Calculated properties

| crystal | space group | case | method | surface energy per unit area [J/m2] |
|---|---|---|---|---|
| Mn-Al compound Mn2Al13 | P-1 | (01-1)-oriented surface | DFT-r2SCAN | 1.13 |
| LiGaS2 | Pna21 | (120) surface | DFT-r2SCAN | 0.56 |